Simulation summary

r²SCAN predicts that Ru5Ga4Ge (P4/mmm) has a mean Bader charge on ruthenium atoms of -0.53 e, a mean Bader charge on gallium atoms of 0.56 e and a mean Bader charge on germanium atoms of 0.42 e.
r²SCAN gives YPt2Ge2 (C2/m) a mean Bader charge on yttrium atoms of 1.83 e, a mean Bader charge on platinum atoms of -1.04 e and a mean Bader charge on germanium atoms of 0.13 e.
r²SCAN predicts that LiBaHoS3 (Cmcm) has a cell volume per atom of 23 A^3/atom.
r2SCAN+U gives Sr3Mn2TaO9 (P-3m1) a maximum local spin magnetic moment μ_spin within a sphere of 2.99 μB.